Computed values

At the GGA-PBEsol level, the band of the symmetric Ge-H stretch of GeH3 bonded to Ge (one mode per cell) at the reacting site after the step Ge2H6(g) → Ge2H5* + H* (at the two atoms of one dimer (bare Si and bare Si)) on otherwise H-passivated Si(001)-(2×1) surface (2.4 nm² cell) (remark: not checked against measurements; the product may have lower forms; rough, from few k-points) shows an I$_{IR}$ per cell (in-plane, x + y) of 25 km/mol. According to rev-vdW-DF2, the band of the O-H stretch of hydrogen-bonded OH bonded to three Al (the lower in wavenumber of 2 such; one mode per cell) at the reacting site after the step O-H* + HfCl4 → O-HfCl3* + HCl on α-Al$_2$O$_3$(1$\bar{1}$02) (hydroxylated, terminal OH: 4.1 nm⁻², bridging OH: 4.1 nm⁻²) (1.2 nm² cell) (remark: not checked against measurements; the product may have lower forms) has an integrated IR absorption intensity per cell, polarised along the surface normal of 120 km/mol. At the r²SCAN+rVV10 level, the band of the Ir-O stretch of O bonded to C and Ir (one mode per cell) at the reacting site before the step OMe* + H* → MeOH (earlier: MeOH dissociates at a bond to H) on bare Ir(111) (1.0 nm² cell) (remark: not checked against measurements) shows an integrated IR absorption intensity per cell, polarised along the surface normal of 14 km/mol. At the GGA-PBEsol level, the band of the S-H stretch of SH bonded to Zn (one mode per cell) at the reacting site before the step S-H* + HfCl4 → S-HfCl3* + HCl on ZB ZnS(110) at a coverage of 1 H$_2$S per top-layer Zn (2/3 as H$_2$S*, 1/3 as SH* + H*) (1.2 nm² cell) (remark: not checked against measurements) shows an integrated IR absorption intensity per cell, polarised along the surface normal of 0.0 km/mol. According to HSE06-D3(BJ), the band of the rock of NH2 bonded to Si (one mode per cell) at the reacting site after the step N-H* + SiMe3(NMe2) → N-SiMe3* + HNMe2 on (10$\bar{1}$0) surface of β-Si$_3$N$_4$ bearing 4.5 NH$_2$ and 4.5 NH per square nanometer (1.3 nm² cell) (remark: not checked against measurements; the product may have lower forms) has an integrated IR absorption intensity per cell, polarised along the surface normal of 6.6 km/mol. According to GGA-PBEsol, the band of the O-H stretch of weakly hydrogen-bonded OH bonded to Si (the lower in wavenumber of 2 such; one mode per cell) at the reacting site before the step Hf-O-H* + AlMe3 → Hf-O-AlMe2* + CH4 (earlier: HfCl4 binds at O-H and loses Cl as HCl, then H2O replaces the grafted group's Cl with OH, releasing HCl (three times)) on hydroxylated (101) face of α-cristobalite SiO$_2$ with 4.9 OH nm⁻² present as single silanols (1.6 nm² cell) (remark: not checked against measurements) has an integrated IR absorption intensity per cell, polarised along the surface normal of 14 km/mol. According to GGA-PBEsol, the band of the wag of H bonded to Hf and Si (mixed with the bend of OH bonded to two Hf; the lower in wavenumber of 2 such; one mode per cell) at the reacting site after the step O-H* + SiH3(NSi2H6) → O-SiH3* + disilazane on hydroxylated monoclinic HfO$_2$($\bar{1}$11) with terminal and bridging OH densities of 2.3 and 2.3 nm⁻² respectively (1.3 nm² cell) (remark: not checked against measurements; the product may have lower forms) has an integrated IR absorption intensity per cell, polarised along the surface normal of 0.6 km/mol. At the rev-vdW-DF2 level, the band of the Rh-Si stretch of Si bonded to three C and Rh (mixed with the skeletal bend at Si bonded to three C and Rh; one mode per cell) at the reacting site after the step SiMe3(NMe2) → SiMe3* + NMe2* on bare rhodium (111) substrate (1.0 nm² cell) (remark: not checked against measurements; the product may have lower forms) shows an integrated IR absorption intensity per cell, polarised along the surface normal of 5.6 km/mol. At the GGA-PBEsol level, the band of the symmetric N-C stretch of CH2 bonded to C and N (mixed with the C-C stretch of CH3 bonded to C; rock of CH3 bonded to C; the higher in wavenumber of 2 such; one mode per cell) at the reacting site before the step O-SiH2(NEt2)* + H2O → O-SiH2(OH)* + HNEt2 (earlier: SiH2(NEt2)2 binds at O-H and loses NEt2 as HNEt2) on amorphous InGaZnO$_4$ with 6.9 OH/nm² (1.2 nm² cell) (remark: not checked against measurements; one small patch, and a learned potential made the glass; rough, from few k-points) shows an I$_{IR}$ per cell (in-plane, x + y) of 31 km/mol. At the GGA-PBEsol level, the band of the wag of H bonded to Ru and Si (the lower in wavenumber of 2 such; one mode per cell) at the reacting site before the step SiH3* → SiH2* + H* (earlier: SiH4 dissociates at its bond to H) on bare ruthenium (0001) substrate (1.0 nm² cell) (remark: not checked against measurements; other bonds also changed, which the equation doesn't show) shows an integrated IR absorption intensity per cell, polarised along the surface normal of 0.0 km/mol. At the rev-vdW-DF2 level, the band of the bend of CH bonded to two C and Mo (the 3rd highest in wavenumber of 3 such; 2 modes per cell) at the reacting site after the step C5H5* → C5H4* + H* (earlier: Cp is adsorbed alone) on bare molybdenum (110) substrate (1.1 nm² cell) (remark: not checked against measurements; the product may have lower forms) shows an integrated IR absorption intensity per cell, polarised along the surface normal of 15 km/mol.